Simulation summary

SeI2 (P42/mnm) was studied in HSE06@PBE, where its computed bandgap energy equals 1.62 eV. Within HSE06 hybrid DFT, a two-dimensional (2D) nanosheet of Bi2ZnTe4 is found to have a computed bandgap energy of 1.03 eV. monoclinic Pd3NiGe4 (Pm) was studied in DFT (PBE), where its computed bandgap energy equals 0.00 eV. AlB2-type MoB2 was studied in DFT (PBEsol), where its computed bandgap energy equals 0.00 eV. As measured, it has a band gap of 0 eV (hexagonal, metallic, no gap).